Simulation summary

[r2SCAN on HSE06 geometries] MgO (magnesia), complex formed by a N-on-O substitution and a N-on-O substitution, charge +3, spin 1/2, about C2v symmetry, nucleus: Mg with 5 O at 1.97 to 2.13 Å and 1 N at 2.17 Å, 2.17 Å from the atom with the most spin, mean of 2 alike: quadrupole coupling eQVzz/h of ²⁵Mg = 1.63 MHz, net spin on the atom (in its Voronoi cell) = 0.022 electrons